Calculations on the reaction CNC(CH3)NC* + O* → CNC(CH2)NC* + OH* on the Rh(111) surface with optB88-vdW//rev-vdW-DF2 (remark: not checked against measurements) yield a reaction energy with each species adsorbed separately of 1.04 eV.
With ωB97M-V//r2SCAN+rVV10 with a CCSD(T) cluster correction, we obtain for the reaction SiCl2(g) + H* → SiHCl2* (insertion in a surface bond) at a surface Si atom on H-terminated 4H-SiC(11-20) (1.07 nm² surface cell) (remark: not checked against measurements) a surface reaction barrier from the adsorbed reactant, E_act of 0.90 eV, a saddle-point energy relative to the separated reactants of 0.42 eV, a barrier for the reverse reaction of 1.98 eV and a max(E_j − E_i) over all states i and later states j of the reaction path of 0.90 eV.
Calculations on the reaction O-H* + MoF6 → O-MoF5* + HF on methylated a-SiO2 representing SiOCH, with surface densities of 2.8 nm⁻² for Si-CH3 and 1.4 nm⁻² for OH (1.45 nm² supercell, gas pressure 10 Pa) with transition-state theory on r2SCAN+rVV10 (remark: this method missed its lab check on sticking probabilities; one patch of a glass that a learned potential made; the slab may have a lower form) yield a log10 of the site-normalised net rate (s⁻¹) at 150 °C, parallel reactions not considered of -3.7, a log10 of the site-normalised net rate (s⁻¹) at 250 °C, parallel reactions not considered of -3.1, a log10 of the site-normalised net rate (s⁻¹) at 350 °C, parallel reactions not considered of -2.7 and a log10 of the site-normalised net rate (s⁻¹) at 450 °C, parallel reactions not considered of -2.4.
With optB88-vdW//rev-vdW-DF2, we obtain for the reaction Co(Me-amd)2* → Co(CH3NC(CH3)NCH2)(Me-amd)* + H* on Co/Si-terminated CoSi(100) (Me-amd: N,N'-dimethylacetamidinate) (remark: this method puts whole depositions too far uphill) a reaction energy with each species adsorbed separately of 0.30 eV.
With rev-vdW-DF2//r2SCAN+rVV10, we obtain for the reaction H* + H* → H2(g) (recombinative desorption) at neighbouring atoms of two dimers in one row (Si-H and Si-H) on otherwise clean pseudomorphic Si0.5Ge0.5(001)-2×1 on Si (−2.0% in-plane strain) (2.36 nm² surface cell) (remark: r2SCAN+rVV10 missed its lab check on barriers; a higher saddle may lie on the way; one random arrangement of the alloy) an E_a of 2.16 eV and a reverse barrier from the adsorbed products of 0.64 eV.
Calculations on interstitial Cu in alpha-Al2O3 (R-3c) (charge +3, spin 1, about S6 symmetry, nucleus: Al with 6 O at 1.80 to 2.11 Å, 2.85 Å from the atom with the most spin, mean of 6 alike) with r2SCAN on HSE06 geometries (remark: the isotropic part lacks core polarization) yield an a_iso(²⁷Al) of -2.18 MHz and an axial part b of the aluminum-27 hyperfine interaction (A∥ = A_iso + 2b) of 0.53 MHz.
With harmonic transition-state theory on rev-vdW-DF2, we obtain for CCN* → C2* + N* on the Al-terminated θ-CuAl2(001) surface (remark: this method missed its lab check on barriers) a log10(k_1/s⁻¹), forward step, T = 200 °C of -5.6, a log10(k_1/s⁻¹), forward step, T = 300 °C of -2.4, a log10(k_1/s⁻¹), forward step, T = 400 °C of -0.1 and a log10 of the reverse reaction rate per site in s⁻¹ at unit coverages and 300 °C of -3.6.
Calculations on C on N's site in beta-Si3N4 (P63/m) (in its lowest form at each charge) with DD-r2SCAN (remark: the supercell may bias an open shell's anisotropy; not checked against measurements) yield a dE_f/dε for biaxial strain in the (001) plane, tension positive, q = 0 of -185 meV/% and a dE_f/dε (uniaxial stress ∥ [100], tensile ε > 0, q = 0) of -53 meV/%.